orthorhombic BaAg₂ in Imma, orthorhombic, at the lattice parameters of BaZn₂ / DFT-HSE06 / elastic Debye temperature θ_D: 167.5 K